DFT results

DFT-PBEsol run on marcasite-type cobalt diselenide, (010) face, 8.6 Å thick film finished: electron work function = 5.13 eV